Simulation summary

fluorinated (-111) surface of monoclinic HfO<sub>2</sub> with 18.3 F atoms per nm², surface Hf atom (bonded to 3 O and 4 F, and to F of the adsorbate; 2.2 Å below the adsorbate-free surface's top heavy atom) beside intact adsorbed WF6, coverage 0.76 per nm² by r2SCAN ΔSCF on r2SCAN+rVV10 geometries (remark: its lab check passed, but had no case like this; the surface is metastable, as it has a lower form; a bond of the surface opens; less sure for a transition metal in a compound) → XPS chemical shift of Hf 4f7/2 from the substrate component 1.09 eV, Hf 4f7/2 BE shift from the substrate line (initial-state part only) 0.82 eV, final-state contribution to the Hf 4f7/2 core-level shift relative to the substrate peak 0.27 eV